Pb₃Zn₂Te₅ in R3m / rVV10 / frequency of the lowest Γ-point optical mode (negative values denote imaginary frequencies) 15.83 cm-1